| Compound | Symmetry | Functional | Debye temperature (elastic) [K] |
|---|---|---|---|
| In6PAs5 | C222 | PET-MAD-S 1.6 (machine-learned potential) | 233.8 |